Computed values

At the PBEsol level, a two-dimensional (2D) nanosheet of ordered W0.5Mo0.5O3 (remark: doubtful) shows an ionization energy of 8.8 eV.
At the r2SCAN level, a two-dimensional (2D) nanosheet of GaBiSeTe2 shows an ionization energy of 5.6 eV.
According to r2SCAN+D4, a two-dimensional (2D) nanosheet of BiSbTe3 (+3% biaxial strain in its plane) (remark: doubtful) has an ionization energy of 5.5 eV.
At the HSE06@PBE level, a two-dimensional (2D) nanosheet of ordered MoS1.5Te0.5 (-3% biaxial strain in its plane) shows an ionization energy of 5.2 eV.
At the HSE06@PBE level, a sheet of Ge2PBr (+2.4% uniaxial strain along a shortest lattice vector, other dimensions held) shows an ionization energy of 5.8 eV.
At the PBE level, a two-dimensional (2D) nanosheet of Mo3S5Se (remark: doubtful) shows an ionization energy of 5.6 eV.
At the PBE level, a two-dimensional (2D) nanosheet of Sb2Se2Te (-1.5% biaxial strain in its plane) shows an ionization energy of 5.5 eV.
According to LDA, a two-dimensional (2D) nanosheet of ordered InSe0.5S0.5 (remark: doubtful) has an ionization energy of 6.4 eV.